DFT results

r²SCAN molecular dynamics predicts that the recoil ejection of HfCl from the surface of aminated monoclinic HfO2(001), with 3.8 bridging NH2 and 3.8 bridging OH per nm², then modified (NH2 replaced by Cl: 0.9 per nm²) (kick along the outward normal to the group HfCl as a whole, which has 5 Hf-O bonds to the surface and whose Hf lies 2.54 Å below the highest atom, 1.06 nm² cell at 0 K, one trajectory after a recoil of 17.14 eV) (remark: may be off, as the trajectory didn't conserve energy well) has a polar emission angle of HfClO₂ on clearing the surface of 21 deg, an E_trans,∥(HfClO₂) on clearing the surface of 0.41 eV, an internal (rotational + vibrational) kinetic energy of the ejected HfClO₂ as it comes clear of 0.37 eV, a lattice kinetic energy as the departing HfClO₂ clears the slab of 1.45 eV and a largest displacement of any substrate atom when the HfClO₂ fragment breaks free of the surface of 1.11 angstrom.